First-principles data

At the PBEsol ΔSCF on r2SCAN+rVV10 geometries level, a C atom (in C8H19N2Si; bonded to N and 3 C; one of 2 alike) of reacted SiH2(NHtBu)2 (split into C8H19N2Si (on N and Si), H (on Si) and 2 × H (on N)) on beta-Si₃N₄ (0001) (clean surface) (adsorbed at an areal density of 0.67/nm²) (remark: not checked against measurements; the surface is metastable, as it has a lower form; other products may be lower) shows a core-level C 1s binding-energy shift (relative to C bonded to N and 3 C in gaseous SiH2(NHtBu)2) of 0.10 eV.
At the HSE06 ΔSCF on r2SCAN+rVV10 geometries level, a C atom (in C8H25HfN4; bonded to 3 H and N; one of 8 alike) of reacted Hf(NMe2)4 (turned into C8H25HfN4 (with H from the slab, on O)) on hydroxylated w-ZnO(10-10), 3.0 OH_t + 3.0 OH_b + 3.0 H₂O per nm² (adsorbed at an areal density of 0.75/nm²) (remark: not checked against measurements; other products may be lower) shows a C 1s core-level shift (CLS) vs. C bonded to 3 H and N in gas-phase TDMAH, averaged over 8 such atoms of -0.51 eV.
At the r2SCAN ΔSCF on r2SCAN+rVV10 geometries level, a C atom (in C3H9Si; bonded to 3 H and Si; one of 3 alike) of the adsorbed product of the step Ge-H* + SiMe3(NMe2) → Ge-SiMe3* + HNMe2 on H-capped Ge(111) with H bonded 1:1 to the top-layer Ge atoms (adsorbed at an areal density of 0.80/nm²) (remark: not checked against measurements; the product may have lower forms) shows a C 1s BE shift referenced to C attached to 3 H and one Si in TMSDMA vapor of -0.94 eV, an initial-state contribution to the C 1s core-level shift relative to C bonded to 3 H and Si in gas-phase SiMe3(NMe2) of 0.65 eV and a relaxation contribution to the C 1s XPS chemical shift (referenced to C with 3 H and one Si as bonded neighbors in TMSDMA vapor) of -1.59 eV.
According to RPBE ΔSCF on r2SCAN+rVV10 geometries, a C atom (in C6MoO5; bonded to Mo, and to 3 Al of the surface) of reacted Mo(CO)6 (split into C6MoO5 (on Al) and O (on Al)) on bare Al(111) surface (adsorbed at an areal density of 0.91/nm²) (remark: not checked against measurements; other products may be lower) has a C 1s core-level shift (work function of the adsorbate-free surface added) with respect to C bound to O and Mo in gaseous molybdenum hexacarbonyl of -7.52 eV.
According to HSE06 ΔSCF on r2SCAN geometries, substitutional Al adjacent to substitutional Al in diamond (C) (charge 0, atom: C with 3 C at 1.51 to 1.52 Å and 1 Al at 1.84 Å, 1.8 Å from the defect) (remark: such values missed their lab check; one k-point can split like atoms by about 0.3 eV) has a change in carbon 1s binding energy from its perfect-crystal value of -2.50 eV.
According to RPBE ΔSCF on r2SCAN+rVV10 geometries, a C atom (in C2H6N; bonded to 3 H and N; one of 2 alike) of reacted Ta(NMe2)5 (split into C8H24N4Ta (on Co and Si) and C2H6N (on Si)) on adsorbate-free CoSi₂(111) cut to expose an intact Si-Co-Si sandwich layer (adsorbed at an areal density of 0.91/nm²) (remark: not checked against measurements; other products may be lower) has a C 1s XPS chemical shift vs. C bonded to 3 H and N in gas-phase Ta[N(CH3)2]5 (adsorbate-free surface work function added) of -0.29 eV.
According to RPBE ΔSCF on r2SCAN+rVV10 geometries, a C atom (bonded to H and 2 C, and to Ir of the surface; one of 3 alike) of intact adsorbed pyridine on bare Ir(111) surface (adsorbed at an areal density of 0.98/nm²) (remark: not checked against measurements) has a core-level C 1s binding-energy shift (relative to C bonded to H and 2 C in gaseous pyridine, a mean over 3 such atoms, after adding the adsorbate-free surface's work function) of -1.10 eV.
According to r2SCAN ΔSCF on r2SCAN+rVV10 geometries, a C atom (in CH3; bonded to 3 H, and to Ti of the surface) of the adsorbed product of the step AlMe2(OiPr) → AlMe(OiPr)* + Me* on bare (100) face of TiN (adsorbed at an areal density of 0.86/nm²) (remark: not checked against measurements; the program warned about the relaxation's electronic state; the product may have lower forms; the hole is probably overscreened in this small cell) has a ΔBE (C 1s, adsorbate-free surface WF added) vs. C bonded to 3 H and Al in the gas-phase DMAI monomer, AlMe2(OiPr) of -3.65 eV and a final-state (screening) part of the C 1s shift (relative to C bonded to 3 H and Al in gaseous AlMe2(OiPr), after adding the adsorbate-free surface's work function) of -2.53 eV.
At the r2SCAN ΔSCF on r2SCAN+rVV10 geometries level, a C atom (in C2H6Ga; bonded to 2 H, C and Ga) of the adsorbed product of the step O-GaEt2* → O-GaHEt* + CH2=CH2 (earlier: GaEt3 binds at O-H and loses Et as C2H6) on α-cristobalite SiO2(101) with 4.9 single silanols per nm² (coverage 0.61 per nm²) (remark: not checked against measurements; the product may have lower forms) shows a carbon 1s core-level binding energy shift relative to C with 2 H, C and Ga neighbours in gaseous triethylgallium of 0.05 eV, an initial-state contribution to ΔEB(C 1s) relative to C bonded to 2 H, C and Ga in gas-phase Ga(C2H5)3 of 0.54 eV and a final-state (screening) part of the C 1s shift (relative to C bonded to 2 H, C and Ga in gaseous GaEt3) of -0.49 eV.
At the r2SCAN ΔSCF on r2SCAN+rVV10 geometries level, a C atom (bonded to H, N and C; one of 2 alike) of intact adsorbed pyrrole on clean anatase-TiO₂(101) slab (adsorbed at an areal density of 0.86/nm²) (remark: not checked against measurements) shows a core-level C 1s binding-energy shift (relative to C bonded to H, N and C in gaseous pyrrole) of -0.38 eV, an initial-state part of the C 1s shift (relative to C bonded to H, N and C in gaseous pyrrole) of 0.90 eV and a final-state (screening) part of the C 1s shift (relative to C bonded to H, N and C in gaseous pyrrole) of -1.28 eV.
According to r2SCAN ΔSCF on r2SCAN+rVV10 geometries, a C atom (in C5HF6O2; bonded to 3 F and C; one of 2 alike) of reacted hexafluoroacetylacetone (enol) (split into C5HF6O2 (on In and Zn) and H (on O)) on clean amorphous InGaZnO₄ (adsorbed at an areal density of 0.86/nm²) (remark: not checked against measurements; one small patch, and a learned potential made the glass; other products may be lower; less sure, as electrons probably drifted into a level that the hole pulls down) has a C 1s chemical shift relative to C bonded to 3 F and C in gas-phase Hhfac, mean of 2 such atoms of -0.81 eV and a final-state (screening) part of the C 1s shift (relative to C bonded to 3 F and C in gaseous Hhfac, a mean over 2 such atoms) of -1.13 eV.
According to RPBE ΔSCF on r2SCAN+rVV10 geometries, a C atom (bonded to 3 H and Ga, and to Ta of the surface; one of 2 alike) of intact adsorbed GaMe3 on bare cubic TaN(100), distorted (coverage 0.65 per nm²) (remark: not checked against measurements; the thin slab distorts; the surface is metastable, as it has a lower form; the slab is probably too thin, so it may be 0.4 eV off) has a ΔBE(C 1s) vs. C bonded to 3 H and Ga in GaMe3(g) (adsorbate-free surface work function added) of -1.60 eV.
At the HSE06 ΔSCF on r2SCAN+rVV10 geometries level, a C atom (in C6H19N3OTa; bonded to 3 H and N; one of 6 alike) of the adsorbed product of the step O-Ta(NMe2)4* + H2O → O-Ta(NMe2)3(OH)* + HNMe2 (earlier: Ta(NMe2)5 binds at O-H and loses NMe2 as HNMe2) on OH-terminated amorphous Ta₂O₅ (4.7 OH nm⁻²) (adsorbed at an areal density of 0.79/nm²) (remark: not checked against measurements; one small patch, and a learned potential made the glass; the surface is metastable, as it has a lower form; the product may have lower forms) shows a C 1s XPS binding-energy shift relative to C bonded to 3 H and N in gas-phase pentakis(dimethylamino)tantalum of -0.36 eV.
According to RPBE ΔSCF on r2SCAN+rVV10 geometries, a C atom (bonded to O and 2 C) of intact adsorbed phenol on bare RuAl(110) (coverage 1.00 per nm²) (remark: not checked against measurements) has a core-level C 1s binding-energy shift (relative to C bonded to O and 2 C in gaseous phenol, after adding the adsorbate-free surface's work function) of -1.58 eV.
At the PBEsol ΔSCF on r2SCAN+rVV10 geometries level, a C atom (in C4H11N2Zr; bonded to 2 H, N and Zr, and to Zr of the surface) of the adsorbed product of the step O-Zr(NMe2)3* → O-Zr(NMe2)(NMeCH2)* + HNMe2 (earlier: Zr(NMe2)4 binds at O-H and loses NMe2 as HNMe2) on hydroxylated m-ZrO₂(-111) at a bridging OH coverage of 4.5 nm⁻² (adsorbed at an areal density of 0.75/nm²) (remark: not checked against measurements; the product may have lower forms) shows a C 1s core-level binding-energy shift relative to C bonded to 3 H and N in gaseous Zr(NMe2)4, averaged over 8 such atoms of -2.21 eV.
According to HSE06 ΔSCF on r2SCAN+rVV10 geometries, a C atom (bonded to 3 H and Al, and to Hf of the surface) of intact adsorbed AlMe2(OiPr) on HfO₂(-111) (monoclinic, hydroxylated, 2.3 terminal OH nm⁻² + 2.3 bridging OH nm⁻²) (adsorbed at an areal density of 0.76/nm²) (remark: not checked against measurements) has a core-level C 1s binding-energy shift (relative to C bonded to 3 H and Al in gaseous AlMe2(OiPr), 1.95 Å from its heavy neighbour) of -1.50 eV.
At the r2SCAN ΔSCF on HSE06 geometries level, a C atom (bonded to 4 Si at 1.82 to 2.00 Å; 2.0 Å from the defect's centre; 0.3 Å into the 4H-SiC from the interface) at a Si dangling bond (backed by three C) (charge -1; at the interface) in a stack of SiO2 on 4H-SiC(1-100) (remark: atoms' shifts narrowly missed their lab check; one small model of the interface) shows a C 1s core-level shift (CLS) referenced to the same atom in the defect-free cell of -1.01 eV.
According to RPBE ΔSCF on r2SCAN+rVV10 geometries, a C atom (in C12H10Co2O6; bonded to O, C and 2 Co) of reacted dicobalt hexacarbonyl tert-butylacetylene (rearranged) on Mo(110)-(2×1) with 0.5 ML of O in threefold hollow sites (adsorbed at an areal density of 0.55/nm²) (remark: not checked against measurements; other products may be lower) has a core-level C 1s binding-energy shift (relative to C bonded to O and Co in gaseous CCTBA, a mean over 6 such atoms, after adding the adsorbate-free surface's work function) of -2.71 eV.
At the r2SCAN ΔSCF on r2SCAN+rVV10 geometries level, a C atom (bonded to H, 2 C and Ru; one of 4 alike) of intact adsorbed tricarbonyl(1,3-cyclohexadiene)ruthenium on bare Co(0001) surface (adsorbed at an areal density of 1.19/nm²) (remark: not checked against measurements) shows a core-level C 1s binding-energy shift (relative to C bonded to H, 2 C and Ru in gaseous Ru(chd)(CO)3, a mean over 4 such atoms, after adding the adsorbate-free surface's work function) of -1.52 eV, an initial-state part of the C 1s shift (relative to C bonded to H, 2 C and Ru in gaseous Ru(chd)(CO)3, a mean over 4 such atoms, after adding the adsorbate-free surface's work function) of 0.71 eV and a final-state (screening) part of the C 1s shift (relative to C bonded to H, 2 C and Ru in gaseous Ru(chd)(CO)3, a mean over 4 such atoms, after adding the adsorbate-free surface's work function) of -2.23 eV.
At the r2SCAN ΔSCF on r2SCAN+rVV10 geometries level, a C atom (in C2H4; bonded to 2 H and C, and to Si of the surface) of reacted C2H4 (inserted into a surface Ge-Si bond) on Si0.5Ge0.5(100), with OH on each dimer's Si and H on its Ge, on alternate sides of the row (coverage 0.82 per nm²) (remark: not checked against measurements; one random arrangement of the alloy; other products may be lower) shows a C 1s BE shift (reference: C attached to C and 2 H in C₂H₄ vapor) of -2.40 eV, a C 1s chemical shift in the initial-state approximation, referenced to carbon bonded to 2 H and one C in the free C₂H₄ molecule of 0.02 eV and a C 1s final-state shift vs. C with 2 H and one C as nearest neighbors in C₂H₄ vapor of -2.42 eV.
According to HSE06 ΔSCF on r2SCAN+rVV10 geometries, a C atom (bonded to 3 C and Ru; one of 2 alike) of intact adsorbed Ru(EtCp)2 on bare (10-10) face of AlN (adsorbed at an areal density of 0.59/nm²) (remark: not checked against measurements; partly dissociated, with a bond stretched by over 18%) has a core-level C 1s binding-energy shift (relative to C bonded to 3 C and Ru in gaseous Ru(EtCp)2) of -0.46 eV.
According to CCSD(T) with a fixed core hole on r2SCAN+rVV10 geometries, a C atom (bonded to 3 H and C) of gaseous butanal (in the isolated-molecule limit) has an EB(C 1s) − EB(C 1s of C bonded to 4 H in gas-phase CH₄) of -0.07 eV.
According to RPBE ΔSCF on r2SCAN+rVV10 geometries, a C atom (bonded to H and 2 C, and to W of the surface; one of 2 alike) of intact adsorbed (benzene)(1,3-cyclohexadiene)ruthenium on bare W(110) surface (adsorbed at an areal density of 0.88/nm²) (remark: not checked against measurements; partly dissociated, with a bond stretched by over 18%) has a core-level C 1s binding-energy shift (relative to C bonded to H, 2 C and Ru in gaseous Ru(C6H6)(chd), a mean over 6 such atoms, after adding the adsorbate-free surface's work function) of -1.84 eV.
According to RPBE ΔSCF on r2SCAN+rVV10 geometries, a C atom (bonded to 3 H and N; C-N 1.46 Å) of intact adsorbed Hf(NEtMe)4 on Ru(0001), with a quarter layer of O in hcp hollows (2×2) (coverage 0.57 per nm²) (remark: not checked against measurements; the hole is probably overscreened in this small cell; a charge-transfer final state, so the main line may lie higher) has a core-level C 1s binding-energy shift (relative to C bonded to 3 H and N in gaseous Hf(NEtMe)4, a mean over 4 such atoms, after adding the adsorbate-free surface's work function) of 0.65 eV.